{"formula": "clean Ge(111)-2×2 with adatoms", "case": "reaction H2O(g) → OH* + H* (dissociative adsorption; OH goes to the Ge adatom and H to the Ge rest atom) at an adatom and the nearest rest atom (bare Ge and bare Ge), 1.66 nm² cell", "xc": "r²SCAN+rVV10", "O-Ge distance at the transition state (a bond that the reaction forms) [Å]": 1.97, "H-Ge distance at the transition state (a bond that the reaction forms) [Å]": 1.75, "O-H distance at the transition state (a bond that the reaction breaks) [Å]": 1.34, "lower bound on the transition state's imaginary frequency [cm-1]": 1040}